## GaIn2TlSe4 (space group I222)
G0W0 with spin-orbit coupling results
calculated band gap: 1.01 eV

## Ba3SnO(100) deposited on Ba2HfS4(001)
r²SCAN+rVV10 results
remark: this method failed a lab check: work of separation
work of interfacial separation: 0.808 J/m^2

## NaInSe2(11-20) deposited on copper indium diselenide (110), coincidence cell 2
r²SCAN+rVV10 results
work of interfacial separation: 0.846 J/m^2
shortest nearest-neighbor distance across the interface: 2.48 Å
interface dipole barrier: -0.603 eV

## titanium nitride (001) on top of yttrium fluoride (111) (β-YF3 structure)
r²SCAN+rVV10 results
remark: this method failed a lab check: a work of adhesion's change between two substrates
work of separation (WoS): 0.920 J/m^2
work of adhesion (capped at twice the metal surface energy): 0.917 J/m^2
angle of contact: 119 deg

## Pnnm FeP2(001) on P41212 SiO2(101), fit 3
r²SCAN+rVV10 with HSE06 band edges results
valence-band edge of FeP2 above that of SiO2: 3.13 eV
conduction-band edge of FeP2 above that of SiO2: -2.81 eV

## Fm-3m Cu(100) on Immm K2PtS2(001)
r²SCAN+rVV10 results
shortest nearest-neighbor distance across the interface: 3.32 Å
interface dipole barrier: 2.54 eV

## amorphous Al1O1.09N0.27 on GaN
r²SCAN with hybrid band edges results
remark: a learned potential made the glass; this method failed a lab check: barrier for electrons
conduction-band edge of Al1O1.09N0.27 above that of GaN: 2.18 eV

## P63mc CdSe(10-10) on C2/m In2Ge2O7(111)
r²SCAN+rVV10 with HSE06 band edges results
valence-band edge of CdSe above that of In2Ge2O7: 2.52 eV
conduction-band edge of CdSe above that of In2Ge2O7: 0.0955 eV